Calculated properties

Q: What does G0W0@r²SCAN (with r²SCAN's spin-orbit coupling added) give for K2PtBr6 (space group I4/m)?
A: The theoretical E_g,dir − E_g (G0W0+SOC) is 0.05 eV.

Q: What does G0W0@r²SCAN (with r²SCAN's spin-orbit coupling added) give for IrSi3P3 (space group Cm)?
A: The theoretical E_g,dir − E_g (G0W0+SOC) is 0.58 eV.